DFT results

Ag2In2SiSe6 in Cc, Ti substituting for In (site 1 of 2), 1 in 8 by HSE06 -> theoretical largest energy gap near the Fermi level 1.567 eV, theoretical E_gap (HOMO-LUMO) 1.567 eV, net magnetic moment of the simulation cell (spin only) 1 μB, maximum local spin moment 0.907 μB [measured: undoped Ag2In2SiSe6 (Cc): optical gap 1.72 eV (single crystal, 200 K)]
AlB2-type NbB2 in P6/mmm, Ni substituting for Nb, 1 in 8 by PBEsol -> electronic density of states near the Fermi level (within about 0.4 eV) 0.284 states/eV per atom